Calculated properties

r²SCAN+rVV10 gives TlBiP2S6 (P21) a density of 4.65 g/cm³, an energy above competing phases of -17 meV/atom and a cohesive energy of 3.48 eV/atom. DFT-r2SCAN predicts that SrZrP2 (R-3m) has a net moment of 0.0 μB/atom. r²SCAN+rVV10 predicts that the (011) surface plane of Na2SnO2 (P-1) has a surface energy of 0.3 J/m2. band alignment in G0W0 (on r²SCAN's bands) gives the (001) surface plane of Sr2CaZr3O9 (P4/mmm) (remark: a learned potential puts a cut that couldn't be used 0.48 J/m² lower; the crystal distorts in a learned potential) an ionisation energy by G0W0 of 6.08 eV and an electron affinity by G0W0 at the most stable face of 0.50 eV. DFT-r2SCAN gives VAg20Au15 (Pmm2) a net moment of 0.1 μB/atom. DFT-HSE06 gives K3SeI (Pnma) a calculated least direct gap of 2.66 eV. Experiment gives BiPtSe (pyrite type) a band gap of 0 eV (a metal, no gap). r²SCAN+rVV10 predicts that BiPtSe (P213) has a calculated band gap of 0.0 eV. DFT-r2SCAN gives Hf2TcGa2 (P4/mbm) an elongation of the equilibrium shape of 1.03, a flatness of the equilibrium shape of 1, a share of the equilibrium shape on its main form of face of 47 %, a mean surface energy of the equilibrium shape of 2.08 J/m², a formation energy of a 5 nm particle of -0.298 eV per atom and a sphericity of the equilibrium shape of 0.96. r²SCAN+rVV10 with the RPA's correction predicts that a neutral Ag-site vacancy in tetragonal AgInS2 has an energy of a vacancy of Ag with the RPA's correction of 1.24 eV. DFT-r2SCAN gives Hf2PtCu (P21/m) a bulk modulus of 163 GPa. derived from HSE06, and from the study of doping limits (r²SCAN, against HSE06's band edges) predicts that BaHfN2 (P4/nmm) has a span between the two doping limits of 2.77 eV. DFT-r2SCAN predicts that the (021) surface of NdSbO4 (C2/c) has a surface energy of 1.0 J/m2.